First-principles data

| Crystal | Space group | Case | Method | Bader charge on a single Ga atom at 3.6 Å from the defect centre [e] | Bader charge on a single Ga atom at 3.9 Å from the defect centre [e] | Bader charge on a single Ga atom at 4.0 Å from the defect centre [e] |
|---|---|---|---|---|---|---|
| wurtzite gallium nitride | P63mc | lithium interstitial next to a beryllium dopant on a gallium site, defect charge of 0 | r2SCAN meta-GGA | 1.59 | 1.61 | 1.61 |